When quadruple perovskite NaCu3Ru4O12 is calculated with r2SCAN+U, the lightness (L*) is 60, the a* value is 4, the CIELAB yellow-blue coordinate b* is -8 and the CIELAB chroma C* is 9.

We ran r²SCAN on Y6CSe5 [C2/m] and found that its imaginary part of the dielectric constant due to interband transitions at 0.5 eV is 20, its imaginary part of the dielectric constant due to interband transitions at 0.75 eV is 10, its imaginary part of the dielectric constant due to interband transitions at 1 eV is 13, its imaginary part of the dielectric constant due to interband transitions at 1.25 eV is 11, its imaginary part of the dielectric constant due to interband transitions at 1.5 eV is 5.4 and its imaginary part of the dielectric constant due to interband transitions at 2 eV is 2.7.

We ran r2SCAN+rVV10 on C10H12CoN2O6S [C2/c, monoclinic] and found that its main component Vzz of the EFG tensor at N is -7.05 ×10²¹ V/m², its asymmetry parameter of the electric field gradient at N is 0.11, its N quadrupolar coupling constant CQ (absolute value) is 3.48 MHz, its maximum nitrogen nuclear quadrupole resonance (NQR) frequency is 2.71 MHz, its main component Vzz of the EFG tensor at Co is 13.6 ×10²¹ V/m² and its asymmetry parameter of the electric field gradient at Co is 0.38.

We ran r²SCAN on BaMnH9 [P6_3/mmc, hexagonal] and found that its energy separation between the two highest valence bands is 0.00 eV.